DFT results

1. reaction Ti(C6H6)* → Ti(cyclo[CCHCHCHCHCH])* + H* on N/Ti-terminated TiN(100): r2SCAN+rVV10//rev-vdW-DF2 (remark: this method puts whole depositions too far uphill) reaction energy (each species adsorbed separately) 0.92 eV
2. amorphous In-Ga-Zn oxide (In:Ga:Zn = 1:1:4), O atom (of a hydroxyl; neighbours Zn at 1.98 Å (which has 5 O), Zn at 1.99 Å (4 O); H at 0.973 Å; 0.97 Å from the defect) at interstitial H (charge -1; as a hydroxyl; nearest metals Zn at 2.2 Å, Zn at 2.4 Å, Zn at 2.4 Å, Ga at 2.6 Å and In at 2.9 Å): HSE06 on r2SCAN geometries (remark: such values missed their lab check; a learned potential made the glass; it may ionize in a larger cell; metals trap two of the electrons, and in HSE06 such forms are almost never as stable as charge +1) quadrupole coupling C_Q of ¹⁷O -5.67 MHz, field-gradient asymmetry η 0.75
3. La3Pd4Zn4 [Immm], r2SCAN structure, axes a < b < c: LAK ballistic conductance per area (across the (111) plane) 0.483 ×10¹⁵ S/m²
4. amorphous Al2O3 with 7.2 OH/nm², reaction O-[C3H9Si]* + MoOCl4 → O-MoCl4(O[C3H9Si])* at a full inhibitor layer of (dimethylamino)trimethylsilane (bound by SiMe3(NMe2) + H* → SiC3H9* + C2H7N; 2.7 per nm²), surface cell area 1.11 nm²: r2SCAN+rVV10 (remark: not checked against measurements; an unconfirmed saddle; one patch of a glass that a learned potential made; the slab has a lower form) transition-state energy (relative to the separated reactants) 0.89 eV, activation barrier (from the adsorbed state) 1.61 eV